First-principles data

Within PBEsol, a Tl substitutional on In in orthorhombic Y5InGa2 (Fmmm) (site fraction 1/4) is found to have a density of states within about 0.4 eV of the Fermi level of 1.034 states/eV per atom.

Within r2SCAN+D3(BJ)-ATM, a neutral As vacancy defect (site 2 of 4) in trigonal In5GaP2As4 (P3m1) (48 atoms/cell) (remark: doubtful) is found to have a net spin moment of the cell of 0.333 μB and a largest spin moment on one atom of 0.030 μB.

Within r2SCAN+rVV10, a Ni substitutional on Ru in trigonal Ru2CoAl3 (P-3m1) (site fraction 1/12) is found to have a substitution energy of -0.31 eV.

Within PBEsol, orthorhombic Pt3Ni4 (Immm) is found to have a volume of 12.5 Å³ per atom.

A Ta substitutional on Cu in hexagonal Cu3Sn (P6_3/mmc) (site fraction 1/18) was studied in optB88-vdW (remark: doubtful: it includes the strain energy of another functional's geometry), where its substitution energy equals 1.12 eV.

Within sX-LDA, rhombohedral Ca2PtAl3 (R-3m) is found to have a density of states within about 0.4 eV of the Fermi level of 0.413 states/eV per atom.

tetragonal ScSi2TaO8 (I-4m2) was studied in vdW-DF2, where its electron effective mass equals 1.94 electron masses.

Within HSE06, the (010) surface of CaNi2P4 (Fddd) (4.6 Å film) (remark: doubtful) is found to have a density of states within about 0.2 eV of the Fermi level of 0.300 states/eV per atom.

The neutral H interstitial in tetragonal YPd6Al (P4/mmm) (32 atoms/cell) was studied in r2SCAN, where its largest shift of a host atom equals 0.038 Å.

Within r2SCAN, the (100) surface of YSc4AlN6 (C2/m) (9.5 Å film) is found to have an electron affinity of 2.48 eV.

Within AM05, an orthorhombic Ge2Si2C(100) slab (Imm2) (t_film = 7.1 Å) (remark: doubtful: the cells may differ in a second way, such as a distortion that only some of them made, so their differences needn't come from the stated change) is found to have a work function of 4.28 eV.

Within PBEsol, hexagonal Ti3AsSe3 (P6_3/m) is found to have a volume of 20.9 Å³ per atom.

Within BEEF-vdW, the (010) surface of MnFe2Ni3 (Amm2) (3.4 Å film) is found to have a density of states within about 0.2 eV of the Fermi level of 1.024 states/eV per atom, a spin polarisation near the Fermi level of -65.44 % and a largest spin moment on one atom of 3.842 μB.

Within HISS, a tetragonal GaAl2N3(100) slab (I-4m2) (t_film = 7.8 Å) is found to have an ionization energy of 6.67 eV.

The (110) surface of Ag4CuAl3 (P2/m) (7.4 Å film) was studied in MACE-MPA-0 (machine-learned potential) (remark: doubtful: the cells may differ in a second way, such as a distortion that only some of them made, so their differences needn't come from the stated change), where its surface energy equals 0.68 J/m².

Within r2SCAN, Sb substituting for S (site 1 of 3) in Cd2Zn4S3Se3 (P3m1) (1 in 12) (remark: doubtful: the moment doesn't fit the electron count, so bands are partly filled on this k-mesh) is found to have a net spin moment of the cell of 0.556 μB and a largest spin moment on one atom of 0.135 μB.